With DD-r2SCAN, we obtain for interstitial Ni in monoclinic HfO2 [P21/c] (in its lowest form at each charge) (remark: the supercell may bias an open shell's anisotropy; not checked against measurements) a slope of the formation energy with tensile biaxial strain in the (001) plane (charge +1, Fermi level at the valence band top) of -125 meV/% and a slope of the formation energy with tensile strain under uniaxial stress along [100] (charge +1, Fermi level at the valence band top) of -56 meV/%.